First-principles data

tetragonal LiCoAs (P4/nmm, no. 129), neutral antisite arsenic on the cobalt sublattice, 24-atom supercell, referenced to the pure elements
functional: SevenNet-l3i5 (machine-learned potential)
E_f: 1.37 eV